## S3SeZn4 (P-43m), As interstitial defect (As_{i}), chemically ordered alloy
DD-RSH-CAM results
remark: a lower state may be missing; this method missed its lab check on levels
no-phonon line energy for electron trapping by the defect in charge state +1: 1.85 eV
structural relaxation energy after a defect of charge +1 captures an electron: 1.80 eV